Ba2InO3Br (space group P4/nmm) by r2SCAN meta-GGA → density of states effective mass for electrons 0.38 m0, effective conduction band density of states (300 K) 6e+18 cm^-3, gap to the next-higher conduction band 0.15 eV, effective mass of holes 0.95 m0, valence-band density-of-states effective mass 2.2 m0, Nv at room temperature 8.4e+19 cm^-3
orthorhombic Rb2Ni3S4 (space group Fmmm) by r2SCAN meta-GGA → density of states effective mass for electrons 2.8 m0, effective conduction band density of states (300 K) 1.2e+20 cm^-3, gap to the next-higher conduction band 0.29 eV, effective mass of holes 2.7 m0, valence-band density-of-states effective mass 6.3 m0, Nv at room temperature 3.9e+20 cm^-3
monoclinic C6H4O2NI (space group P2_1) by r²SCAN+rVV10 → density of states effective mass for electrons 6.6 m0, effective conduction band density of states (300 K) 4.2e+20 cm^-3, gap to the next-higher conduction band 0.00 eV, effective mass of holes 4.3 m0, valence-band density-of-states effective mass 8.6 m0, Nv at room temperature 6.3e+20 cm^-3
monoclinic TaO(PO4) (space group Cc) by r2SCAN meta-GGA → density of states effective mass for electrons 2.2 m0, effective conduction band density of states (300 K) 8.4e+19 cm^-3, gap to the next-higher conduction band 0.23 eV, effective mass of holes 3.6 m0, valence-band density-of-states effective mass 9.9 m0, Nv at room temperature 7.8e+20 cm^-3
triclinic C22H18CdN8O8 (space group P-1) by r²SCAN+rVV10 → density of states effective mass for electrons 6.8 m0, effective conduction band density of states (300 K) 4.5e+20 cm^-3, gap to the next-higher conduction band 0.07 eV, effective mass of holes 13 m0, valence-band density-of-states effective mass 12 m0, Nv at room temperature 1.1e+21 cm^-3
monoclinic GaZrF5 (space group C2/c) by r2SCAN meta-GGA → density of states effective mass for electrons 13 m0, effective conduction band density of states (300 K) 1.2e+21 cm^-3, gap to the next-higher conduction band 0.04 eV, effective mass of holes 1.9 m0, valence-band density-of-states effective mass 2.4 m0, Nv at room temperature 9.2e+19 cm^-3
monoclinic Fr5BrF4 (space group C2/m) by r²SCAN+rVV10 → density of states effective mass for electrons 0.33 m0, effective conduction band density of states (300 K) 4.8e+18 cm^-3, gap to the next-higher conduction band 1.44 eV, effective mass of holes 3.7 m0, valence-band density-of-states effective mass 8.8 m0, Nv at room temperature 6.6e+20 cm^-3
monoclinic Cs2LiPuI6 (space group C2/m) by r²SCAN+rVV10 → density of states effective mass for electrons 16 m0, effective conduction band density of states (300 K) 1.7e+21 cm^-3, separation between the lowest conduction band and the next one of the same spin 0.00 eV, valence-band density-of-states effective mass 19 m0, Nv at room temperature 2.1e+21 cm^-3, valence-band separation Ev1 − Ev2 within the VBM spin channel 0.12 eV
rhombohedral Rb3Dy3HfS8 (space group R-3m) by r²SCAN+rVV10 → density of states effective mass for electrons 0.64 m0, effective conduction band density of states (300 K) 1.3e+19 cm^-3, gap to the next-higher conduction band 0.25 eV, effective mass of holes 0.86 m0, valence-band density-of-states effective mass 2.0 m0, Nv at room temperature 7.2e+19 cm^-3
monoclinic Rb2PbPuBr8 (space group P2/m) by r²SCAN+rVV10 → density of states effective mass for electrons 9.8 m0, effective conduction band density of states (300 K) 7.6e+20 cm^-3, separation between the lowest conduction band and the next one of the same spin 0.13 eV, absolute energy difference between the majority- and minority-spin conduction band edges 1.22 eV, effective mass of holes 3.7 m0, valence-band density-of-states effective mass 4.5 m0
tetragonal MgGaAlO4 (space group P4_122) by r2SCAN meta-GGA → density of states effective mass for electrons 0.36 m0, effective conduction band density of states (300 K) 5.4e+18 cm^-3, gap to the next-higher conduction band 2.13 eV, effective mass of holes 2.7 m0, valence-band density-of-states effective mass 3.6 m0, Nv at room temperature 1.7e+20 cm^-3
tetragonal Ba2YWO6 (space group P4_2/m) by r²SCAN+U → density of states effective mass for electrons 0.92 m0, effective conduction band density of states (300 K) 2.2e+19 cm^-3, separation between the lowest conduction band and the next one of the same spin 0.00 eV, absolute energy difference between the majority- and minority-spin conduction band edges 0.43 eV, effective mass of holes 3.6 m0, valence-band density-of-states effective mass 6.9 m0
monoclinic Ga2ZrBr4Cl2 (space group C2/m) by r²SCAN+rVV10 → density of states effective mass for electrons 1.7 m0, effective conduction band density of states (300 K) 5.5e+19 cm^-3, gap to the next-higher conduction band 0.23 eV, effective mass of holes 1.4 m0, valence-band density-of-states effective mass 2.6 m0, Nv at room temperature 1e+20 cm^-3
tetragonal Cs2TlCd2F7 (space group I4/mmm) by r2SCAN meta-GGA → density of states effective mass for electrons 0.60 m0, effective conduction band density of states (300 K) 1.2e+19 cm^-3, gap to the next-higher conduction band 0.55 eV, effective mass of holes 2.2 m0, valence-band density-of-states effective mass 10 m0, Nv at room temperature 8.5e+20 cm^-3
tetragonal Ba2Ag2TeSF2 (space group P4mm) by r2SCAN meta-GGA → density of states effective mass for electrons 0.37 m0, effective conduction band density of states (300 K) 5.7e+18 cm^-3, gap to the next-higher conduction band 0.88 eV, effective mass of holes 0.81 m0, valence-band density-of-states effective mass 3.1 m0, Nv at room temperature 1.4e+20 cm^-3
NbVO5 (space group P21/c) by r2SCAN meta-GGA → density of states effective mass for electrons 0.86 m0, effective conduction band density of states (300 K) 2e+19 cm^-3, gap to the next-higher conduction band 0.03 eV, effective mass of holes 3.8 m0, valence-band density-of-states effective mass 5.1 m0, Nv at room temperature 2.9e+20 cm^-3
triclinic BaSiO3 (space group P-1) by r2SCAN meta-GGA → density of states effective mass for electrons 0.51 m0, effective conduction band density of states (300 K) 9.2e+18 cm^-3, gap to the next-higher conduction band 0.72 eV, effective mass of holes 5.2 m0, valence-band density-of-states effective mass 8.3 m0, Nv at room temperature 6e+20 cm^-3
tetragonal BaZrN2 (space group I-42d) by r2SCAN meta-GGA → density of states effective mass for electrons 4.8 m0, effective conduction band density of states (300 K) 2.6e+20 cm^-3, gap to the next-higher conduction band 0.05 eV, effective mass of holes 0.99 m0, valence-band density-of-states effective mass 1.6 m0, Nv at room temperature 5e+19 cm^-3
TlZnMoF6 (space group Imma) by r²SCAN+U → density of states effective mass for electrons 2.3 m0, effective conduction band density of states (300 K) 8.6e+19 cm^-3, separation between the lowest conduction band and the next one of the same spin 0.61 eV, effective mass of holes 35 m0, valence-band density-of-states effective mass 20 m0, Nv at room temperature 2.2e+21 cm^-3
orthorhombic MnFe(PO4)2 (space group Pmn2_1) by r²SCAN+U → density of states effective mass for electrons 2.3 m0, effective conduction band density of states (300 K) 8.5e+19 cm^-3, separation between the lowest conduction band and the next one of the same spin 0.50 eV, effective mass of holes 1.7 m0, valence-band density-of-states effective mass 6.7 m0, Nv at room temperature 4.4e+20 cm^-3
rhombohedral Cs2Th(BO3)2 (space group R-3m) by r2SCAN meta-GGA → density of states effective mass for electrons 1.2 m0, effective conduction band density of states (300 K) 3.2e+19 cm^-3, gap to the next-higher conduction band 0.00 eV, effective mass of holes 3.1 m0, valence-band density-of-states effective mass 4.8 m0, Nv at room temperature 2.6e+20 cm^-3
orthorhombic CoIn2IO8 (space group Cmmm) by r2SCAN meta-GGA → density of states effective mass for electrons 21 m0, effective conduction band density of states (300 K) 2.5e+21 cm^-3, separation between the lowest conduction band and the next one of the same spin 0.17 eV, effective mass of holes 2.3 m0, valence-band density-of-states effective mass 9.0 m0, Nv at room temperature 6.8e+20 cm^-3
NbBr3Cl (space group C2/m) by r²SCAN+rVV10 → density of states effective mass for electrons 2.7 m0, effective conduction band density of states (300 K) 1.1e+20 cm^-3, gap to the next-higher conduction band 0.42 eV, effective mass of holes 14 m0, valence-band density-of-states effective mass 19 m0, Nv at room temperature 2.1e+21 cm^-3
monoclinic Y2SiS5 (space group P2_1/c) by r2SCAN meta-GGA → density of states effective mass for electrons 1.5 m0, effective conduction band density of states (300 K) 4.4e+19 cm^-3, gap to the next-higher conduction band 0.06 eV, effective mass of holes 1.9 m0, valence-band density-of-states effective mass 2.8 m0, Nv at room temperature 1.2e+20 cm^-3